{"compound": "ordered AlP0.5As0.5", "space_group": "P-4m2", "system": "on the lattice of Ga2PAs", "method": "DFT (r2SCAN)", "lowest optical phonon at the zone centre (negative if imaginary) [cm⁻¹]": 93.86}
{"compound": "K2ZrCl4Br2", "space_group": "I4/m", "method": "DFT (r2SCAN)", "elastic constant C33 [GPa]": 24.45, "elastic constant C44 [GPa]": 6.82, "Poisson's ratio (Hill average)": 0.286, "longitudinal speed of sound in a polycrystal [km/s]": 2.712, "transverse speed of sound in a polycrystal [km/s]": 1.486, "elastic Debye temperature [K]": 158.6}